Calculated properties

[PET-OMAD-S (machine-learned potential)] monoclinic TiSSe (No. 7): energy per atom referenced to the I212121 atomic arrangement = 1.055 meV atom⁻¹